HSE06 (partly with r²SCAN force constants) + T-matrix and Boltzmann transport run on 4H-SiC (P63mc), W on Si's site, 4H polytype, quasi-cubic (k) Si site, charge +2, no free-carrier scattering, 1e20 defects/cm³ (remark: the same calculation in r2SCAN missed its lab check on dopants that give free carriers; the defect's scattering is probably a little low; from a small supercell, whose images affect the defect strongly) finished: average defect scattering rate of 2 THz phonons from the force-constant difference alone = 0.19 ns⁻¹, average defect scattering rate of 3 THz phonons from the force-constant difference alone = 0.95 ns⁻¹, average defect scattering rate of 4 THz phonons from the force-constant difference alone = 3.1 ns⁻¹, average defect scattering rate of 6 THz phonons from the force-constant difference alone = 17 ns⁻¹, average defect scattering rate of 8 THz phonons from the force-constant difference alone = 59 ns⁻¹, average defect scattering rate of 12 THz phonons from the force-constant difference alone = 43 ns⁻¹